Simulation summary

Cd5 Mg1 S6 [P3m1, trigonal] by BLYP+D3 → E_form -1.05 eV atom⁻¹
O8 Sn1 Ti2 Zr1 [Pmm2, orthorhombic] by PBE (remark: doubtful: it includes the strain energy of another functional's geometry) → E_form -2.65 eV atom⁻¹